DFT results

compound & space group & case & method & remark & substitution energy [eV] \\
\hline
L10 VIr & - & Sn$_{\mathrm{Ir}}$, substitution level 1/16 & r2SCAN+SOC & doubtful: it includes the strain energy of another functional's geometry & 0.89 \\
tetragonal TaIr$_5$Al$_4$ & P4/mmm & Nb$_{\mathrm{Ta}}$, substitution level 1/4 & optB86b-vdW & doubtful: it includes the strain energy of another functional's geometry & 0.08 \\
Cd3HgSe4 & Pmn21 & As substituting for Se (site 1 of 3), 1 in 16 & r2SCAN+D3(BJ) & doubtful: it includes the strain energy of another functional's geometry & 2.06 \\
tetragonal MgGa$_2$SnAs$_4$ & I$\bar{4}$2m & Al$_{\mathrm{Ga}}$, substitution level 1/8 & PBEsol & - & -0.27 \\
orthorhombic LaRu$_2$Sb$_2$ & Cmme & Pt$_{\mathrm{Ru}}$ (5-fold site), substitution level 1/12 & vdW-DF-cx & doubtful: it includes the strain energy of another functional's geometry & -1.24 \\
orthorhombic Ga$_2$Al$_3$N$_5$ & Imm2 & Cd$_{\mathrm{Ga}}$, substitution level 1/10 & r2SCAN+D3(BJ)-ATM & doubtful: it includes the strain energy of another functional's geometry & 4.21 \\
monoclinic CuSO$_3$ & C2/m & F$_{\mathrm{O}}$ (2-fold site), substitution level 1/18 & r2SCAN+D4 & doubtful: it includes the strain energy of another functional's geometry & -0.12 \\
trigonal Hg$_2$ZnSe$_3$ & P3m1 & P$_{\mathrm{Se}}$ (next to 4 Hg), substitution level 1/12 & PBEsol & - & 1.05 \\
orthorhombic Sr$_5$Ag$_3$ & Fmmm & La$_{\mathrm{Sr}}$ (4-fold site), substitution level 1/20 & r2SCAN+SOC & doubtful: it includes the strain energy of another functional's geometry & 0.28 \\
monoclinic Nb$_2$S & C2/m & N$_{\mathrm{S}}$ (site 1 of 2), substitution level 1/12 & PET-MAD-S 1.6 (machine-learned potential) & - & 1.40 \\
hexagonal Ba$_3$ZrRu$_2$O$_9$ & P6$_3$/mmc & Pb$_{\mathrm{Ru}}$, substitution level 1/4 & BEEF-vdW & doubtful: it includes the strain energy of another functional's geometry & 1.49 \\
Ti4Co7Ge6 & Im-3m & Si substituting for Ge, 1 in 12 & r2SCAN+rVV10 & doubtful: it includes the strain energy of another functional's geometry & -0.64 \\
In2Al2P3Sb & R3m & Te substituting for Sb, 1 in 4 & r²SCAN & - & 0.06 \\
orthorhombic silver tricyanomethanide & Ima2 & Hg$_{\mathrm{Ag}}$, substitution level 1/4 & SevenNet-0+D3(BJ) (machine-learned potential) & - & 0.14 \\
orthorhombic La$_2$ScRh$_4$Ge$_3$ & C222 & Zn$_{\mathrm{Ge}}$ (5-fold site), substitution level 1/9 & MACE-MPA-0 (machine-learned potential) & - & 1.18 \\
Ruddlesden–Popper Sr3Ti2O7 & I4/mmm & As substituting for O (site 2 of 3), 1 in 14 & PBEsol & - & 6.49 \\
hexagonal Y$_5$Ge$_3$ & P6$_3$/mcm & Sc$_{\mathrm{Y}}$ (8-fold site), substitution level 1/20 & HSE06 & - & 0.09 \\
hexagonal Co$_2$Al$_5$ & P6$_3$/mmc & Ru$_{\mathrm{Al}}$ (next to 6 Al and 6 Co), substitution level 1/20 & MS0 & doubtful: it includes the strain energy of another functional's geometry & 0.82 \\
orthorhombic ZrInSb$_2$ & Amm2 & Ti$_{\mathrm{Zr}}$, substitution level 1/6 & MS-PBEl & doubtful: it includes the strain energy of another functional's geometry & 0.97 \\
monoclinic In$_4$GaAl$_3$N$_8$ & Pm & Cd$_{\mathrm{In}}$ (site 2 of 4), substitution level 1/8 & SevenNet-0 (machine-learned potential) & - & 1.43 \\
orthorhombic MgCd$_7$Te$_8$ & Fmm2 & Sb$_{\mathrm{Te}}$ (site 1 of 4), substitution level 1/24 & PBEsol & - & 1.58 \\
tetragonal Pd$_3$Al & P4/mbm & Zn$_{\mathrm{Al}}$, substitution level 1/8 & PBEsol & - & 1.40 \\
β-strontium orthosilicate & - & Nb$_{\mathrm{Si}}$, substitution level 1/4 & HSE06 & - & 3.01 \\
Ca2IrPt3Al4 & C222 & Si substituting for Al (site 1 of 3), 1 in 12 & MACE-MPA-0 (machine-learned potential) & - & 0.33 \\
chalcopyrite CdSnAs2 & I-42d & W substituting for Cd, 1 in 8 & r2SCAN+rVV10 & doubtful: it includes the strain energy of another functional's geometry & 2.98 \\
tetragonal copper zinc tin sulfide & P$\bar{4}$2c & Al$_{\mathrm{Sn}}$, substitution level 1/4 & HSE06 & doubtful: it includes the strain energy of another functional's geometry & -1.17 \\
orthorhombic Pd$_2$Cu$_3$Ga$_8$ & Cmmm & Si$_{\mathrm{Ga}}$ (next to 4 Cu, 4 Ga and 2 Pd), substitution level 1/16 & HSE06 & - & 0.45 \\
TaNb2Mo3 & P4/mmm & Ti substituting for Nb, 1 in 8 & MACE-MPA-0 (machine-learned potential) & - & 0.13 \\
rhombohedral barium bismuthate & R$\bar{3}$ & As$_{\mathrm{O}}$, substitution level 1/18 & r²SCAN & doubtful: the cells may differ in a second way, such as a distortion that only some of them made, so their differences needn't come from the stated change & 1.88 \\
double perovskite Ba$_2$InSbO$_6$ & - & Ge$_{\mathrm{In}}$, substitution level 1/4 & HSE06 & doubtful: it includes the strain energy of another functional's geometry & 1.60 \\
tetragonal Ga$_2$SiTe & I$\bar{4}$2d & As$_{\mathrm{Si}}$, substitution level 1/8 & HSE06 & doubtful: it includes the strain energy of another functional's geometry & 0.07 \\
ZrNi2Si2 & I4/mmm & As substituting for Ni, 1 in 10 & N12 & doubtful: it includes the strain energy of another functional's geometry & 2.51 \\